crystal & symmetry & system & measured & theory & remark & calculated energy gap [eV] \\
\hline
trigonal Ga2PSb & P3m1 & (0001) biaxial strain, ε = -2% & - & PBE+D3 & - & 0.00 \\
GeSiC2 & P-6m2 & at 2 GPa & - & revPBE+D3(BJ) & - & 0.00 \\
w-BN & P6_3mc & - & BN (phase not stated): band gap 5.9 eV (298 K) & GGA-PBE & - & 5.18 \\
hexagonal Ca-Pt-Al compound CaPt2Al9 & P6/mmm & - & - & LAK & - & 0.00 \\
orthorhombic TaSiCSn & Pmm2 & (001) biaxial strain, ε = -2.4% & - & r²SCAN & - & 0.00 \\
tetragonal gold aluminum telluride AuAlTe2 & I4/mcm & - & - & DFT-LDA & - & 0.00 \\
InGa2ScN4 & P3m1 & - & - & HSEsol & - & 2.21 \\
trigonal TiSn2S3Se3 & P3m1 & - & - & HSE & - & 0.92 \\
tetragonal lead tin titanium oxide Pb2SnTiO6 & P4/mmm & - & - & HSE & - & 3.05 \\
tetragonal HfGeSi2O8 & I-4m2 & - & - & HSE06@PBE & - & 2.87 \\
β-NaHSO4 & - & - & - & GGA-PBEsol & - & 5.86 \\
rhombohedral indium aluminum phosphide InAl4P5 & R3m & - & - & AM05 & - & 1.06 \\
trigonal HfSi5C6 & P3m1 & - & - & HSE06@PBE & - & 1.91 \\
monoclinic GeSb2S2Te2 & Cm & at 0.5 GPa & - & HSE & doubtful: the gap is so narrow that the bands may be crossed or inverted & 0.11 \\
rhombohedral sodium bismuth selenide NaBiSe2 & R-3m & - & - & GW (G0W0 from PBE) & - & 1.71 \\
trigonal WMoS3Se & P3m1 & (0001) biaxial strain, ε = -4.5% & - & HSE06@PBE & - & 1.36 \\